transition-state theory on CCSD(T)//PBE0-D3(BJ) gives the gas-phase reaction Ga(OEt) → GaH + MeCHO (remark: not checked against measurements; the saddle lies below the separated products) a log10 of the high-pressure-limit rate constant in s⁻¹ at 200 °C of -4.6, a log10 of the high-pressure-limit rate constant in s⁻¹ at 300 °C of -1.3 and a log10 of the high-pressure-limit rate constant in s⁻¹ at 400 °C of 1.1.